MnNiAl2 (P4/mmm) was studied in DFT (PBEsol), where its unit-cell edge length a equals 4.053 Å and its unit cell dimension c equals 2.886 Å.
Carbon incorporated on the nitrogen sublattice (site 2 of 2) in Ga2AlN3 (Immm, no. 71) (16.7% C) was studied in r2SCAN meta-GGA, where its unit-cell edge length a equals 2.934 Å, its lattice parameter b equals 4.235 Å, its unit cell dimension c equals 8.926 Å, its average distance from the impurity site to the 6 nearest atoms equals 2.101 Å and its atomic volume change ΔΩ/Ω0 equals 2.307 %.